DFT results

Formula; System; Theory; Remark; Base-10 logarithm of the uptake rate on Co(0001) relative to SiO2 at 150 °C; Base-10 logarithm of the uptake rate on Co(0001) relative to SiO2 at 250 °C; Base-10 logarithm of the uptake rate on Co(0001) relative to SiO2 at 350 °C
bare Co(0001) versus amorphous SiO2 with 4.1 OH per nm²; "initial uptake of HfCl4 after the inhibitor aniline (100 Pa; a layer with a one-molecule gap in each cell wherever it stays), precursor at 10 Pa"; transition-state theory on rev-vdW-DF2//r2SCAN+rVV10 (no better than guessing on published processes); "this method missed its lab check on sticking probabilities; first steps on ideal surfaces, not a film's selectivity; one patch of a glass that a learned potential made; the slab has a lower form; this approach missed its lab check on selectivity; uptake on Co(0001) may be too high"; 0.1; 0.4; 1.0